SbGaS3 (R3c) by PBEsol (remark: doubtful) → conduction-band effective mass 0.93 m_0
ordered CsNa0.5Li0.5ZnSe2 (C222) by PBEsol → conduction-band effective mass 0.19 m_0
CuAgAl2Se2Te2 (P1) by r²SCAN → conduction-band effective mass 0.14 m_0
NaSrCO3F (P-6m2) by r²SCAN → conduction-band effective mass 0.66 m_0
CaO3 (Aea2) by PBEsol → conduction-band effective mass 1.41 m_0
ScAsS4 (P-1) by r2SCAN+D3(BJ) → conduction-band effective mass 1.00 m_0
ordered Rb0.5K0.5TlBr2 (P2/m) by PBEsol → conduction-band effective mass 0.41 m_0
GaAlTeSSe (P1) by HSE06 (remark: doubtful) → conduction-band effective mass 0.33 m_0